First-principles data

formula  symmetry  case  functional  remark  result
hexagonal Fe4HfTa  P63mc, No. 186  +0.75% isotropic strain within the (0001) plane  PBE  -  average DOS within approximately ±0.4 eV of the Fermi level 1.098 states/eV per atom; spin polarisation near the Fermi level -10.53 %; largest single-site spin moment (m_max) 1.698 Bohr magnetons; strain energy 1.124 meV/atom; average in-plane stress (σxx + σyy)/2 (tensile > 0) 2.113 GPa
tetragonal NbO4V  I41md, No. 109  uniaxial ε_[001] = -4.5%, ε⊥ = 0  PBEsol  -  average DOS within approximately ±0.4 eV of the Fermi level 0.414 states/eV per atom; spin polarisation near the Fermi level 38.94 %; largest single-site spin moment (m_max) 1.063 Bohr magnetons; strain energy 25.85 meV/atom; σ_uniaxial (tensile > 0) -16.44 GPa
Sn2WTeS8  Pmm2  -  r2SCAN  doubtful: the cells may differ in a second way, such as a distortion that only some of them made, so their differences needn't come from the stated change  average DOS within approximately ±0.4 eV of the Fermi level 0.272 states/eV per atom
orthorhombic BCo2Mn  Pnma, No. 62  -  SCAN  -  average DOS within approximately ±0.4 eV of the Fermi level 0.502 states/eV per atom; spin polarisation near the Fermi level -33.14 %; largest single-site spin moment (m_max) 3.150 Bohr magnetons
parkerite-type Bi2Pd3Se2  -  -1% isotropic strain within the (100) plane  PBE  -  average DOS within approximately ±0.4 eV of the Fermi level 0.336 states/eV per atom; strain energy 1.086 meV/atom; average in-plane stress (σxx + σyy)/2 (tensile > 0) -0.658 GPa
monoclinic CN2Nb2Ta  C2/m, No. 12  -  PBEsol  -  average DOS within approximately ±0.4 eV of the Fermi level 0.428 states/eV per atom
Co9S8  Fm-3m  -3% uniaxial strain along [001]  r2SCAN  -  average DOS within approximately ±0.4 eV of the Fermi level 0.408 states/eV per atom; strain energy 8.735 meV/atom; σ_uniaxial (tensile > 0) -6.965 GPa
hexagonal ordered Hf0.375Zr0.625N  P-6m2, No. 187  [0001] axis strained uniaxially by -0.75%  r2SCAN  -  average DOS within approximately ±0.4 eV of the Fermi level 0.234 states/eV per atom; strain energy 1.218 meV/atom; σ_uniaxial (tensile > 0) -4.035 GPa
tetragonal FeMn2Pt9  P4/mmm, No. 123  -  r2SCAN+rVV10  -  average DOS within approximately ±0.4 eV of the Fermi level 0.623 states/eV per atom; spin polarisation near the Fermi level 6.53 %; largest single-site spin moment (m_max) 4.063 Bohr magnetons
tetragonal Cd5Li2  P4/mbm, No. 127  -  r2SCAN  doubtful  average DOS within approximately ±0.4 eV of the Fermi level 0.302 states/eV per atom
LiO4Ti2 spinel  -  -0.75% isotropic strain within the (001) plane  RPBE  -  average DOS within approximately ±0.4 eV of the Fermi level 0.366 states/eV per atom; strain energy 0.685 meV/atom; average in-plane stress (σxx + σyy)/2 (tensile > 0) -1.361 GPa
monoclinic HfNb3O8  Cm, No. 8  -  r2SCAN  doubtful  average DOS within approximately ±0.4 eV of the Fermi level 0.371 states/eV per atom
orthorhombic NbO4Ti  Pmma, No. 51  uniaxial ε_[010] = -2.25%, ε⊥ = 0  SCAN  doubtful: the average over energy may be far from the value at the Fermi level itself, and can even change the other way  average DOS within approximately ±0.4 eV of the Fermi level 0.591 states/eV per atom
SrHfMo2P6  Pma2  -  PBEsol  -  average DOS within approximately ±0.4 eV of the Fermi level 0.413 states/eV per atom
tetragonal CuGe2O6Zn3  P4mm, No. 99  at a pressure of 1.5 GPa  rev-vdW-DF2  doubtful  average DOS within approximately ±0.4 eV of the Fermi level 0.155 states/eV per atom
tetragonal O4RuTi  P-421m, No. 113  +0.5% isotropic strain within the (100) plane  LDA  -  average DOS within approximately ±0.4 eV of the Fermi level 0.483 states/eV per atom; strain energy 0.309 meV/atom; average in-plane stress (σxx + σyy)/2 (tensile > 0) 0.887 GPa
Ta3VC4  P21/m  +1% biaxial strain in the (001) plane  LAK  -  average DOS within approximately ±0.4 eV of the Fermi level 0.359 states/eV per atom
orthorhombic NiPt3Si4  Cmc21, No. 36  -1% isotropic strain within the (001) plane  PBE  -  average DOS within approximately ±0.4 eV of the Fermi level 0.254 states/eV per atom
ZrMoSi4  P2  +0.8% uniaxial strain along [001]  LDA  -  average DOS within approximately ±0.4 eV of the Fermi level 0.300 states/eV per atom; strain energy 0.742 meV/atom; σ_uniaxial (tensile > 0) 2.150 GPa
orthorhombic MoNbS8W2  Pmm2, No. 25  -2% isotropic strain within the (010) plane  r2SCAN+rVV10  doubtful  average DOS within approximately ±0.4 eV of the Fermi level 0.224 states/eV per atom
monoclinic S3Se5V2W2  Pm, No. 6  at the lattice parameters of W2Mo2S3Se5  optB88-vdW  doubtful  average DOS within approximately ±0.4 eV of the Fermi level 0.502 states/eV per atom
CoNi2GeSi2  Pmm2  at 4 GPa  r2SCAN+SOC  -  average DOS within approximately ±0.4 eV of the Fermi level 0.316 states/eV per atom
monoclinic ordered Ta0.25Nb0.75S2  P2/m, No. 10  -  PBEsol  -  average DOS within approximately ±0.4 eV of the Fermi level 0.553 states/eV per atom
trigonal Al10NbW  P312, No. 149  [0001] axis strained uniaxially by -2%  r2SCAN  doubtful  average DOS within approximately ±0.4 eV of the Fermi level 0.272 states/eV per atom